* 1T-HfS2 (P-3m1), at 4.5 GPa: r2SCAN+D3(BJ) change in volume -8.966 %